Computed values

According to r2SCAN, a random alloy of Ti3Al0.5In0.5C (Pm-3m) has a formation energy of -0.66 eV per atom. According to HSE06, a S vacancy (VS) in tetragonal CdBeS2 (I-42d) has a transition level above valence band (+2/0) of 1.54 eV and a transition level below conduction band (+2/0) of 1.98 eV. According to r²SCAN+U, a (10-11)-oriented alpha-sodium ferrite surface (R-3m) (terminated by a half-occupied layer of Na over O) has an outer atoms move out from slab middle (Na) of 0.06 Å. At the r²SCAN with HSE06 band edges level, H at an interstitial site (H(i)) in orthorhombic BaSr2O3 (Immm) (in the growth that favours it most) shows a formation energy with Fermi level at valence band top (charge +1) of -1.03 eV and a formation energy with Fermi level at valence band top (charge -1) of 4.56 eV. According to r²SCAN with HSE06 band edges, a S-for-As substitution (SAs) in monoclinic zinc diarsenide (site 4e at 0.07 0.74 0.89) has a transition level above valence band (+1/-1) of 0.67 eV and a transition level below conduction band (+1/-1) of 0.24 eV. At the r²SCAN with HSE06 band edges level, an O vacancy (VO) in orthorhombic Ba4PtTi2O10 (Cmce) (site 8f at 0 0.23 0.35) (remark: further charges may be stable) shows an emission width at 300 K (hole capture at charge +1) of 0.72 eV. According to r2SCAN, a (101)-oriented tetragonal UCu2Ge2 surface (I4/mmm) (terminated by a half-occupied layer of U over Cu) has a moment within spheres of topmost atoms (U) of 2.65 μB. According to HSE06, Ge(i) migration in β-gallium sesquioxide (C2/m) (2+ charge state) has a migration barrier (along [0 1 0]) of 0.83 eV. According to PBE0, a vacancy of Hf next to interstitial Li in monoclinic HfO2 (P21/c) (remark: the host may rearrange around v_Hf–Li_i(+1)) has a transition level above valence band (+1/-1) of 1.88 eV. According to HSE06, Al on Si's site next to N on O's site in ZrSiO4 (I41/amd) has a binding energy (positive if they attract) (Al_Si(-1) + N_O(0) → Al_Si–N_O(-1)) of -0.24 eV and a binding energy (positive if they attract) (Al_Si(-1) + N_O(-1) → Al_Si–N_O(-2)) of -0.88 eV. According to r²SCAN with HSE06 band edges, a Bi vacancy (VBi) in monoclinic Bi2Te2O5(TeO3)2 (P21/c) (site 4e at 0.14 0.12 0.08, in the growth that favours it most) has a formation energy with Fermi level in mid gap of 1.53 eV. At the HSE06 level, the (110) surface of BeCN2 (I-42d) (ending in N over BeC, from the bulk band edges) shows an electron affinity of 1.83 eV. At the r²SCAN with HSE06 band edges level, interstitial H in TiGeO4 (Cmmm) (remark: further charges may be stable) shows a unpaired electrons (charge +1) of 0.00 and a unpaired electrons (charge 0) of 1. At the r²SCAN with HSE06 band edges level, antisite Zr on the Ca sublattice (ZrCa) in orthorhombic CaZr2TeO8 (Cmmm) (remark: further charges may be stable) shows a zero phonon line (hole capture at charge 0) of 2.11 eV, a relaxation energy (hole capture at charge 0) of 1.00 eV, a mean phonon energy (hole capture at charge 0) of 68 meV, a lower bound on the Huang Rhys factor (hole capture at charge 0) of 14.6, a classical barrier to nonradiative capture (hole capture at charge 0) of 0.31 eV and an emission peak if radiative (hole capture at charge 0) of 1.11 eV. According to r2SCAN, a (11-1)-oriented monoclinic Sr3Ta2O8 surface (C2/c) (terminated by Sr (out of SrO) over O (out of SrO) and O) has an empty surface states below conduction bottom of 0.35 eV and a tensile surface stress averaged over directions of 1.1 N/m. According to r²SCAN with HSE06 band edges, a Cl-for-S substitution (ClS) in tetragonal BiGa2S4 (P4/nnc) (remark: further charges may be stable) has a transition level above valence band (+1/-1) of 2.25 eV and a transition level below conduction band (+1/-1) of 1.05 eV. According to r2SCAN, a (100)-oriented monoclinic thallous dihydrogen phosphate surface (P21/c) (terminated by a half-occupied layer of H over O, from the bulk band edges) has an electron affinity of 2.63 eV. According to r²SCAN with HSE06 band edges, a vanadium-for-C substitution in 4H-carborundum (site 2a at 0 0 0.19) has an emission width at 300 K (electron capture at charge +2) of 0.42 eV. At the r²SCAN with HSE06 band edges level, a F-for-O substitution (FO) in rhombohedral Ca4NiO6 (R-3c) (in equilibrium with the phases into which the crystal would decompose) (remark: further charges may be stable) shows a formation energy with Fermi level in mid gap of 0.71 eV. At the r2SCAN level, a (001)-oriented monoclinic Hf4CuSi4 surface (C2/m) (terminated by HfSi over HfSi and Cu) shows a work function of 3.72 eV. At the r2SCAN level, a (001)-oriented orthorhombic yttrium oxytungstate surface (P212121) (terminated by O over O, from the bulk band edges) shows an electron affinity of 4.21 eV. According to r2SCAN, a (11-20)-oriented rhombohedral LuCuO2 surface (R-3m) (terminated by LuCuO2 over LuCuO2) has a surface energy of 1.21 J/m². According to r²SCAN+U, the (100) surface of Sr2Co(PO4)2 (P21/c) (ending in O over Sr, from the bulk band edges) has an ionization energy of 5.50 eV. According to r2SCAN, the (100) surface of Ta3Cr3C (Fd-3m) (ending in half a plane of Cr2C2 over 2 Cr) has a tensile surface stress averaged over directions of 0.1 N/m.